DFT results

- MgZrAu2 (Fm-3m): DFT-r2SCAN plasma frequency 5.49 eV, rms electron group velocity at EF 7.04 ×10⁵ m/s, resistivity–mean free path product (ρλ) 12.1 ×10⁻¹⁶ Ω m²